Computed values

Crystal, Symmetry, Method, Result
Ca2Nb2O7, Cc, DFT (r2SCAN), largest longitudinal piezoelectric stress coefficient 5.40 C/m²; largest longitudinal piezoelectric strain coefficient 32.2 pC/N; largest longitudinal piezoelectric voltage coefficient 28.7 mV m/N; largest piezoelectric shear coefficient 57.7 pC/N; hydrostatic piezoelectric coefficient 7.7 pC/N; largest coupling of a longitudinal thickness vibration 10.8 %
Na2MgCrO4, Pc, r²SCAN+U, "largest longitudinal piezoelectric stress coefficient 1.03 C/m²; largest longitudinal piezoelectric strain coefficient 24.7 pC/N; largest piezoelectric shear coefficient 32.8 pC/N; hydrostatic piezoelectric coefficient 6.1 pC/N; largest transverse coefficient e31,f of a clamped film 1.26 C/m²"
Li6Mg3CrSi2O12, "P1, #1", r²SCAN+U, "largest longitudinal piezoelectric stress coefficient 1.12 C/m²; largest longitudinal piezoelectric strain coefficient 13.7 pC/N; largest piezoelectric shear coefficient 17.0 pC/N; hydrostatic piezoelectric coefficient 2.4 pC/N; largest transverse coefficient e31,f of a clamped film 0.96 C/m²"
Bi2FeGaO6, R3, r²SCAN+U, "largest longitudinal piezoelectric stress coefficient 5.23 C/m²; largest longitudinal piezoelectric strain coefficient 143.3 pC/N; largest piezoelectric shear coefficient 281.3 pC/N; hydrostatic piezoelectric coefficient 28.8 pC/N; least principal strain coefficient in a field along the polar axis 5.5 pC/N; largest transverse coefficient e31,f of a clamped film 7.89 C/m²"
Na9Be3B10O21(BO3), R3, DFT (r2SCAN), "largest longitudinal piezoelectric stress coefficient 0.29 C/m²; largest longitudinal piezoelectric strain coefficient 4.4 pC/N; largest longitudinal piezoelectric voltage coefficient 87.0 mV m/N; largest piezoelectric shear coefficient 9.3 pC/N; least principal strain coefficient in a field along the polar axis 0.3 pC/N; largest transverse coefficient e31,f of a clamped film 0.42 C/m²"
barium titanate, "Cmc2_1, #36", DFT (r2SCAN), largest longitudinal piezoelectric stress coefficient 4.21 C/m²; largest longitudinal piezoelectric strain coefficient 24.5 pC/N; largest longitudinal piezoelectric voltage coefficient 27.5 mV m/N; largest piezoelectric shear coefficient 79.8 pC/N; hydrostatic piezoelectric coefficient 9.8 pC/N; largest coupling of a longitudinal thickness vibration 7.5 %
MgNiP2O7, "Cc, #9", r²SCAN+U, "largest longitudinal piezoelectric stress coefficient 1.01 C/m²; hydrostatic piezoelectric coefficient 1.9 pC/N; largest transverse coefficient e31,f of a clamped film 2.02 C/m²"
Na11AgAl4F24, R3, DFT (r2SCAN), largest longitudinal piezoelectric stress coefficient 2.30 C/m²; largest longitudinal piezoelectric voltage coefficient 307.6 mV m/N; largest coupling of a longitudinal thickness vibration 44.9 %